Computed values

ZrNi6Ga (space group P4/mmm) by r2SCAN (remark: metallic, and in good metals electrons carry most of the heat) -> B/G ratio 2.33, longitudinal speed of sound 5.87 km/s, vt 3.07 km/s, Debye velocity 3.43 km/s, characteristic Debye temperature Θ 447 K, lower limit of lattice thermal conductivity 1.3 W/m·K
NbFe4Ru (space group F-43m) by r2SCAN (remark: metallic, and in good metals electrons carry most of the heat) -> B/G ratio 1.98, longitudinal speed of sound 6.00 km/s, vt 3.30 km/s, Debye velocity 3.67 km/s, characteristic Debye temperature Θ 463 K, lower limit of lattice thermal conductivity 1.3 W/m·K
C24H20Cd2Cl2N12O2 (space group P-1) by r²SCAN+rVV10 -> B/G ratio 1.81, longitudinal speed of sound 3.19 km/s, vt 1.80 km/s, Debye velocity 2.00 km/s, characteristic Debye temperature Θ 266 K, lower limit of lattice thermal conductivity 0.75 W/m·K
In2VTe4 (space group P-3m1) by r²SCAN+rVV10 -> B/G ratio 1.90, longitudinal speed of sound 2.96 km/s, vt 1.64 km/s, Debye velocity 1.83 km/s, characteristic Debye temperature Θ 170 K, lower limit of lattice thermal conductivity 0.34 W/m·K
GdScSb (space group P4/nmm) by r²SCAN+rVV10 (remark: metallic, and in good metals electrons carry most of the heat) -> B/G ratio 1.89, longitudinal speed of sound 4.24 km/s, vt 2.36 km/s, Debye velocity 2.63 km/s, characteristic Debye temperature Θ 264 K, lower limit of lattice thermal conductivity 0.57 W/m·K
ordered SnSe0.75S0.25 (space group Pm) by r²SCAN+rVV10 -> B/G ratio 1.54, longitudinal speed of sound 3.16 km/s, vt 1.86 km/s, Debye velocity 2.06 km/s, characteristic Debye temperature Θ 206 K, lower limit of lattice thermal conductivity 0.43 W/m·K
C26H24N2O6 (space group P-1) by r²SCAN+rVV10 -> B/G ratio 3.46, longitudinal speed of sound 3.62 km/s, vt 1.65 km/s, Debye velocity 1.86 km/s, characteristic Debye temperature Θ 267 K, lower limit of lattice thermal conductivity 0.89 W/m·K
WNi4Pt (space group F-43m) by r2SCAN (remark: metallic, and in good metals electrons carry most of the heat) -> B/G ratio 2.09, longitudinal speed of sound 5.60 km/s, vt 3.03 km/s, Debye velocity 3.38 km/s, characteristic Debye temperature Θ 442 K, lower limit of lattice thermal conductivity 1.3 W/m·K